vdW-DF-C09 run on lithium zinc phosphide [F-43m, no. 216], cell parameters taken from LiZnAs finished: Voigt-Reuss-Hill Poisson ratio ν_VRH = 0.138, longitudinal sound speed in the polycrystalline material = 5.539 km s⁻¹, polycrystalline transverse sound velocity = 3.590 km s⁻¹, Debye temperature (elastic) = 452.2 K
r²SCAN run on Cu2Se [Pn-3m] finished: Voigt-Reuss-Hill Poisson ratio ν_VRH = 0.495, longitudinal sound speed in the polycrystalline material = 3.465 km s⁻¹, polycrystalline transverse sound velocity = 0.334 km s⁻¹, Debye temperature (elastic) = 40.00 K; vs measured: Cu2Se (α, Fm-3m): Debye temperature 235 K
GGA-PBEsol run on CaTaO3 [Pm-3m] finished: Voigt-Reuss-Hill Poisson ratio ν_VRH = 0.363, longitudinal sound speed in the polycrystalline material = 6.358 km s⁻¹, polycrystalline transverse sound velocity = 2.951 km s⁻¹, Debye temperature (elastic) = 424.4 K
vdW-DF2 run on cubic caesium lead bromide finished: Voigt-Reuss-Hill Poisson ratio ν_VRH = 0.324, longitudinal sound speed in the polycrystalline material = 2.748 km s⁻¹, polycrystalline transverse sound velocity = 1.404 km s⁻¹, Debye temperature (elastic) = 131.4 K
GGA-PBEsol run on YGa3 [Pm-3m] finished: Voigt-Reuss-Hill Poisson ratio ν_VRH = 0.255, longitudinal sound speed in the polycrystalline material = 4.529 km s⁻¹, polycrystalline transverse sound velocity = 2.597 km s⁻¹, Debye temperature (elastic) = 323.7 K
LDA run on ordered BaSe0.75S0.25 [Pm-3m, no. 221] finished: Voigt-Reuss-Hill Poisson ratio ν_VRH = 0.265, longitudinal sound speed in the polycrystalline material = 4.000 km s⁻¹, polycrystalline transverse sound velocity = 2.261 km s⁻¹, Debye temperature (elastic) = 231.9 K
GGA-PBE run on antiperovskite ZnCNi3 finished: Voigt-Reuss-Hill Poisson ratio ν_VRH = 0.364, longitudinal sound speed in the polycrystalline material = 6.015 km s⁻¹, polycrystalline transverse sound velocity = 2.784 km s⁻¹, Debye temperature (elastic) = 423.6 K
GGA-PBEsol run on CsCl-type YMg, relaxed from the CsCl structure type finished: Voigt-Reuss-Hill Poisson ratio ν_VRH = 0.292